Calculated properties

CsAuHgTe2 (Cmme, #67) / MACE-MPA-0 (machine-learned potential) / bulk modulus: 15 GPa